Within HSE06, Cl6KScTl2 [R-3] is found to have a calculated bandgap energy of 4.9 eV.